| Crystal | Space group | System | Method | Remark | Result |
|---|---|---|---|---|---|
| InCu2Pd8 (100) | C2/m | 13.2 Å thin film | SOGGA | doubtful | density of states within about 0.2 eV of the Fermi level 0.980 states/eV per atom |
| Sc4PtNi3 | R-3m | (11-20) surface, 11.2 Å film | DFT-PBEsol | - | density of states within about 0.2 eV of the Fermi level 0.700 states/eV per atom |
| BiSnAu2 (100) | Pmmn | 6.6 Å thin film | r2SCAN+SOC | - | density of states within about 0.2 eV of the Fermi level 0.567 states/eV per atom |
| GaIr2CaSi (100) | P4/nmm | 8.2 Å thin film | DFT-HSE06 | - | density of states within about 0.2 eV of the Fermi level 0.303 states/eV per atom |
| Ag2AuMg3 (101) | P4/mmm | 9.3 Å thin film | DFT-HSE06 | - | density of states within about 0.2 eV of the Fermi level 0.318 states/eV per atom |
| Ga3RuZr2 (10-10) | P6_3/mmc | 9.0 Å thin film | DFT-HSE06 | - | density of states within about 0.2 eV of the Fermi level 0.617 states/eV per atom |
| Tm | - | thin film exposing the (001) face, approx. thickness 8 Å, Zr instead of the outermost Tm | HSE03 | doubtful | density of states within about 0.2 eV of the Fermi level 1.409 states/eV per atom; spin polarisation near the Fermi level -50.43 % |
| SmCoGe | Pnma | (100) surface, 3.6 Å film | PBEsol+SOC | doubtful | density of states within about 0.2 eV of the Fermi level 3.683 states/eV per atom; largest spin moment on one atom 5.437 μB; largest orbital moment on one atom, in size 1.905 μB |
| Sn4Pd2La3 (010) | C2/m | 9.4 Å thin film | DFT-HSE06 | - | density of states within about 0.2 eV of the Fermi level 0.454 states/eV per atom |
| Mo10Ta (100) | C2/m | 11.2 Å thin film | DFT-HSE06 | - | density of states within about 0.2 eV of the Fermi level 0.535 states/eV per atom |
| Mn3Sr2As2O2 (100) | I4/mmm | 7.8 Å thin film | DFT-r2SCAN | - | density of states within about 0.2 eV of the Fermi level 0.298 states/eV per atom; spin polarisation near the Fermi level 13.82 %; largest spin moment on one atom 4.223 μB |
| SrCo2GeP | I4mm | (100) surface, 5.7 Å film | DFT-PBEsol | - | density of states within about 0.2 eV of the Fermi level 0.786 states/eV per atom |
| IrCr (100) | Pmma | 6.3 Å thin film | DFT-PBEsol | - | density of states within about 0.2 eV of the Fermi level 1.086 states/eV per atom; spin polarisation near the Fermi level -6.77 %; largest spin moment on one atom 0.963 μB |
| ordered W0.5Mo0.5GeSi (010) | Amm2 | 9.2 Å thin film | DFT (LDA) | doubtful | density of states within about 0.2 eV of the Fermi level 0.489 states/eV per atom |
| Mo2TiSiC4 | P3m1 | - | EV93 | - | density of states within about 0.2 eV of the Fermi level 0.247 states/eV per atom |
| Au2RhY (100) | I4/mmm | 4.0 Å thin film | DFT-PBEsol | doubtful | density of states within about 0.2 eV of the Fermi level 0.556 states/eV per atom |
| NbTiSi4 (110) | F222 | 4.1 Å thin film | DFT-PBEsol | doubtful | density of states within about 0.2 eV of the Fermi level 0.749 states/eV per atom |
| AuPd3 | I4/mmm | - | r2SCAN+SOC | - | density of states within about 0.2 eV of the Fermi level 1.467 states/eV per atom; mean Fermi velocity 2.385 10⁵ m/s |
| Sc4GeS3 | I4/mmm | - | OFR2 | - | density of states within about 0.2 eV of the Fermi level 0.384 states/eV per atom |
| Sc2Pd4ZnIn | R-3m | (10-10) surface, 3.9 Å film | DFT-PBEsol | - | density of states within about 0.2 eV of the Fermi level 0.597 states/eV per atom |
| BiSn2Ga2 (100) | P4/mbm | 8.5 Å thin film | r2SCAN+SOC | doubtful | density of states within about 0.2 eV of the Fermi level 0.410 states/eV per atom |
| TaZrSi (001) | I4/mmm | 21.9 Å thin film | r2SCAN+SOC | - | density of states within about 0.2 eV of the Fermi level 0.552 states/eV per atom |
| Al6Ta | - | thin film exposing the (101) face, t_film ≈ 8 Å, surface ∥ parent {771}_cubic, outermost Al → Ga | DFT-PBEsol | - | density of states within about 0.2 eV of the Fermi level 0.561 states/eV per atom |
| Ge6SiC | R3m | - | r2SCAN+SOC | - | density of states within about 0.2 eV of the Fermi level 0.058 states/eV per atom |
| In2Pt (311) | Fm-3m | 5.8 Å thin film | DFT-r2SCAN | - | density of states within about 0.2 eV of the Fermi level 0.618 states/eV per atom |
| Zr5CaN6 (010) | C2/m | 9.7 Å thin film | r2SCAN+SOC | doubtful | density of states within about 0.2 eV of the Fermi level 0.331 states/eV per atom |
| CrW (001) | Imma | 8.5 Å thin film | BLYP | - | density of states within about 0.2 eV of the Fermi level 1.003 states/eV per atom |
| SnAu2Sr3 (110) | P4/mmm | 10.7 Å thin film | DFT-HSE06 | - | density of states within about 0.2 eV of the Fermi level 0.456 states/eV per atom |
| Fe3Si4 (010) | C2/m | 9.0 Å thin film | r2SCAN+rVV10 | - | density of states within about 0.2 eV of the Fermi level 0.506 states/eV per atom; spin polarisation near the Fermi level -25.72 %; largest spin moment on one atom 2.509 μB |
| CuSr2Ba | - | thin film exposing the (11-20) face, slab thickness of about 9 Å, indexed in the ordered cell, Ba atoms nearest the surface replaced with Eu | DFT-PBEsol | - | density of states within about 0.2 eV of the Fermi level 1.192 states/eV per atom; spin polarisation near the Fermi level 20.55 %; largest spin moment on one atom 7.225 μB |
| Al3Cu2Sr4 (110) | C2/m | 7.8 Å thin film | r2SCAN+SOC | - | density of states within about 0.2 eV of the Fermi level 0.766 states/eV per atom |
| SnPtGe | F-43m | - | r2SCAN-L | - | density of states within about 0.2 eV of the Fermi level 0.387 states/eV per atom; mean Fermi velocity 7.972 10⁵ m/s |